First-principles data

1. IrIn$_2$O$_6$ (P4$_2$/mnm): HSE06 hybrid DFT computed minimum direct energy gap 1.34 eV
2. Co$_2$CdS$_3$ (Cc): HSE06 hybrid DFT computed minimum direct energy gap 2.86 eV
3. CaBr$_2$F$_8$ (P4/mcc): HSE06 hybrid DFT computed minimum direct energy gap 5.06 eV
4. Na$_2$GeIrO$_6$ (P2$_1$/c): HSE06 hybrid DFT computed minimum direct energy gap 1.70 eV
5. BiCaNaO$_4$ (Imma): HSE06 hybrid DFT computed minimum direct energy gap 2.80 eV, computed band gap including spin-orbit coupling 2.66 eV, volumetric mass density 5.13 g/cc, E$_{hull}$ (compound itself excluded from the hull) 50 meV per atom
6. TiCuBiO$_4$ (Cmme): r²SCAN+rVV10 computed minimum direct energy gap 1.12 eV
7. RuGaO$_4$ (Cmmm): HSE06 hybrid DFT computed minimum direct energy gap 1.28 eV
8. AgNdBaTe$_3$ (Cmcm): HSE06 hybrid DFT (remark: 4f levels left out) computed minimum direct energy gap 1.60 eV, computed band gap including spin-orbit coupling 1.07 eV
9. YSr$_2$PSe$_6$ (P-1): r2SCAN meta-GGA computed minimum direct energy gap 1.28 eV
10. Sr2ZnCoO4 (Pmc21): r²SCAN+U computed minimum direct energy gap 1.98 eV
11. BiSn$_2$F (P-62c): r²SCAN+rVV10 computed minimum direct energy gap 0.28 eV
12. MnRhO$_5$Se (P2$_1$/c): HSE06+D3 computed minimum direct energy gap 0.12 eV, volumetric mass density 5.86 g/cc
13. chalcopyrite SnMgSb$_2$: HSE06 hybrid DFT computed minimum direct energy gap 1.03 eV
14. Pa$_2$RbCsTe$_6$ (Fm-3m): r2SCAN meta-GGA computed minimum direct energy gap 0.54 eV
15. NiSiN$_2$ (Pna2$_1$): r2SCAN meta-GGA computed minimum direct energy gap 1.21 eV
16. Na2BaSiO4 (P213): HSE06 hybrid DFT computed minimum direct energy gap 5.80 eV
17. Al$_2$CO$_5$ (P-1): HSE06+D3 computed minimum direct energy gap 7.34 eV, volumetric mass density 2.73 g/cc
18. Sc$_2$BiO$_5$ (C2/c): r²SCAN+rVV10 computed minimum direct energy gap 1.67 eV
19. MgYAsS (P3m1): HSE06 hybrid DFT computed minimum direct energy gap 3.09 eV, computed band gap including spin-orbit coupling 1.88 eV
20. Rh$_2$FeCuO$_5$ (P-6m2): r²SCANh computed minimum direct energy gap 1.20 eV, volumetric mass density 6.69 g/cc, E$_{hull}$ (compound itself excluded from the hull) 27 meV per atom
21. V$_3$MgO$_8$ (P2$_1$/c): r²SCAN+U computed minimum direct energy gap 1.61 eV
22. KSrGeNbO6 (P63/mmc): HSE06 hybrid DFT computed minimum direct energy gap 3.48 eV
23. RuFeCaO$_4$ (P2$_1$/c): r²SCAN+U computed minimum direct energy gap 0.54 eV
24. Ti$_2$ON$_2$ (Iba2): r²SCANh computed minimum direct energy gap 1.91 eV, volumetric mass density 4.47 g/cc, E$_{hull}$ (compound itself excluded from the hull) 44 meV per atom